Calculated properties

Crystal, Space group, System, Theory, Remark, Result
KHgSe(001), "C2/m, No. 12", 7.2 Å thin film, r²SCAN, -, surface energy per unit area 0.2 J/m2
cobaltic chloride, "R-3, No. 148", -, LDA, doubtful, hole eff. mass (directional harmonic avg.) 3.136 m_0
ordered Rb0.2K0.8F, "C2/m, No. 12", -, HISS, -, me* 0.54 m_0
Mo15Si2Sb10, "Cm, No. 8", intermediate pair, r²SCAN, -, D(E) averaged from about 0.4 eV below to about 0.4 eV above EF 0.517 states/eV per atom; pair interaction energy (negative = attractive) -0.104 eV